DFT results

When Zn3MgSr4Ge4 [C2/c] is calculated with PET-OMat-S (machine-learned potential), the VRH shear modulus G is 27.78 GPa, the VRH Young's modulus is 66.91 GPa, the largest normal-mode wavenumber at the simulation cell's Brillouin-zone center is 297.7 cm-1, the energy difference ΔE with respect to the Imm2 ordered configuration is -1.281 meV/atom, the Voigt-Reuss-Hill Poisson ratio ν_VRH is 0.204 and the polycrystalline longitudinal sound velocity is 4.019 km s⁻¹.
When AgTi [P4/mmm] is calculated with EAM (force field), the VRH shear modulus G is 29.47 GPa, the VRH Young's modulus is 81.37 GPa, the elastic stiffness coefficient c11 is 189.2 GPa, the elastic stiffness coefficient c12 is 66.05 GPa, the elastic stiffness coefficient c13 is 96.34 GPa and the elastic stiffness coefficient c33 is 131.2 GPa.
When InScTe2 [P-3m1] is calculated with PET-MAD-S 1.6 (machine-learned potential), the VRH shear modulus G is 20.20 GPa, the VRH Young's modulus is 49.34 GPa, the elastic stiffness coefficient c11 is 54.09 GPa, the elastic stiffness coefficient c12 is 12.56 GPa, the elastic stiffness coefficient c13 is 19.48 GPa and the elastic stiffness coefficient c33 is 54.59 GPa.
We ran MACE-MPA-0 (machine-learned potential) on ScAuAg [I4mm] and found that its VRH shear modulus G is 49.39 GPa, its VRH Young's modulus is 129.1 GPa, its elastic stiffness coefficient c11 is 140.8 GPa, its elastic stiffness coefficient c12 is 98.60 GPa, its elastic stiffness coefficient c13 is 80.84 GPa and its elastic stiffness coefficient c33 is 207.9 GPa.
We ran r²SCAN+rVV10 on Sn3Se2Te [P-3m1] and found that its VRH shear modulus G is 31.74 GPa, its VRH Young's modulus is 79.18 GPa, its Voigt-Reuss-Hill Poisson ratio ν_VRH is 0.247, its polycrystalline longitudinal sound velocity is 3.891 km s⁻¹, its shear sound speed (polycrystalline) is 2.254 km s⁻¹ and its θD from elastic constants is 244.0 K.
When VPd5 [Cmmm] is calculated with PET-OMat-S (machine-learned potential), the VRH shear modulus G is 71.93 GPa, the VRH Young's modulus is 189.5 GPa, the Voigt-Reuss-Hill Poisson ratio ν_VRH is 0.317, the polycrystalline longitudinal sound velocity is 4.979 km s⁻¹, the shear sound speed (polycrystalline) is 2.575 km s⁻¹ and the θD from elastic constants is 349.0 K.
We ran MACE-MPA-0 (machine-learned potential) on La6C2InSb [Fm-3m] and found that its VRH shear modulus G is 26.98 GPa, its VRH Young's modulus is 69.68 GPa, its elastic stiffness coefficient c11 is 94.66 GPa, its elastic stiffness coefficient c12 is 36.24 GPa, its elastic stiffness coefficient c44 is 25.58 GPa and its Voigt-Reuss-Hill Poisson ratio ν_VRH is 0.291.
When Zn3Ir5 [Cmmm] is calculated with MACE-MPA-0 (machine-learned potential), the VRH shear modulus G is 78.86 GPa, the VRH Young's modulus is 212.2 GPa, the Voigt-Reuss-Hill Poisson ratio ν_VRH is 0.345, the polycrystalline longitudinal sound velocity is 4.456 km s⁻¹, the shear sound speed (polycrystalline) is 2.166 km s⁻¹ and the θD from elastic constants is 298.6 K.